crystal & symmetry & case & theory & remark & result \\
\hline
triclinic Sc$_2$HfZr$_2$Co$_2$ & P1 & [100] axis strained uniaxially by +2% & PBEsol & - & energy relative to the unstrained cell 2.323 meV/atom; uniaxial stress, positive in tension 1.867 GPa \\
tetragonal ordered In$_{0.5}$Ga$_{0.5}$Bi & I$\bar{4}$2d & ε$_{biax}$ = +3.6% in the (001) plane & PET-OMAD-S (machine-learned potential) & - & energy relative to the unstrained cell 11.15 meV/atom; mean in-plane stress, positive in tension 1.357 GPa \\
monoclinic V$_9$MoW & Cm & at 3 gigapascals & r²SCAN & - & density of states within about 0.4 eV of the Fermi level 1.300 states/eV per atom \\
rhombohedral ordered Sn$_{0.5}$Si$_{0.125}$Ge$_{0.375}$ & R3m & - & r2SCAN-L & doubtful: it includes the strain energy of another functional's geometry & formation energy 0.1 eV per atom \\
monoclinic Sn$_3$Se$_4$ & P2$_1$/c & - & r²SCAN & - & density of states within about 0.4 eV of the Fermi level 0.274 states/eV per atom \\
Cr2AlInSe6 & Cm & no spin & rev-vdW-DF2 & - & theoretical band gap 0.0 eV \\
rhombohedral CoRh$_3$Sb$_4$S$_4$ & R3 & - & r²SCAN & doubtful & electron effective mass 2.13 electron masses \\
orthorhombic sulfur dioxide & Aea2 & [100] axis strained uniaxially by -0.8% & B1WC & - & theoretical band gap 4.4 eV \\